Crystal & Space group & System & Functional & Remark & Result \\
\hline
HfSnSi2O8 & I-4m2, #119 & Al-for-Si substitution (AlSi) (site 2 of 2), sublattice concentration 1/6 & PBEsol & doubtful & net spin moment of the cell 0.487 μB; largest spin moment on one atom 0.041 μB \\
CuAg3Br4 & P-43m, #215 & - & GFN1-xTB (tight binding) & - & volume 29.6 Å³/atom \\
Ga2AlN3 & Cmc2_1, #36 & Ge-for-Al substitution (GeAl), sublattice concentration 1/4 & PBEsol & - & lattice constant a 3.177 Å; lattice constant b 16.48 Å; lattice constant c 5.180 Å; mean distance from the doped site to its 4 nearest neighbours 1.924 Å; change in volume per atom 2.149 % \\
InCu3O2 & R-3m, #166 & - & r2SCAN & - & formation energy -0.51 eV/atom \\